PBEsol gives Ga2Al4As2PSb3 (Pm) a ΔHf of -0.22 eV/atom.

SevenNet-0 (machine-learned potential) predicts that Ni2GaAl2 (P3m1, #156) has a ΔHf of -0.56 eV/atom.

PBE predicts that Pd5Pt3GeSi7 (Pm) (remark: doubtful: it includes the strain energy of another functional's geometry) has a ΔHf of -0.54 eV/atom.

MACE-MPA-0 (machine-learned potential) gives BaZnOSe (Pm, #6) a ΔHf of -1.71 eV/atom.

LDA predicts that an ultrathin sheet of BiSb7S6Se6 (remark: doubtful: it includes the strain energy of another functional's geometry) has a ΔHf of -0.26 eV/atom.

PET-MAD-S 1.6 (machine-learned potential) gives GeSSe (P21/m) (remark: doubtful: it includes the strain energy of another functional's geometry) a ΔHf of -0.21 eV/atom.

PBE predicts that La4BiSb (I4mm) has a ΔHf of -0.83 eV/atom.

AM05 gives Ba2TiNbO6 (Fm-3m, #225) a ΔHf of -3.16 eV/atom.

PBEsol gives GaB3Sb2P2 (Cmm2, #35) a ΔHf of 0.19 eV/atom.

PBE+D3(BJ) predicts that an ultrathin sheet of NbMo2S3Se3 (Cm, #8) (1 layer) has a ΔHf of -0.79 eV/atom.

PBEsol predicts that Sn2GeSi7C2 (Cm) has a ΔHf of 0.32 eV/atom.

PBEsol gives La2Mg7Cd (C222, #21) a ΔHf of -0.02 eV/atom.